First-principles data

| Crystal | System | Method | Remark | Log10 of the uptake rate on W(110) over that on SiO2 (150 °C) | Log10 of the uptake rate on W(110) over that on SiO2 (250 °C) | Log10 of the uptake rate on W(110) over that on SiO2 (350 °C) |
|---|---|---|---|---|---|---|
| clean W(110) compared with amorphous SiO2 with an OH density of 4.1 nm⁻² | initial uptake of bis(diethylamino)silane after the inhibitor aniline (100 Pa; a full layer wherever it stays), precursor at 10 Pa | transition-state theory on rev-vdW-DF2//r2SCAN+rVV10 (no better than guessing on published processes) | this method missed its lab check on sticking probabilities; first steps on ideal surfaces, not a film's selectivity; one patch of a glass that a learned potential made; the reference surface relaxed to a lower form; the slab has a lower form; this approach missed its lab check on selectivity; uptake on W(110) may be too high | 0.4 | 1.7 | 2.7 |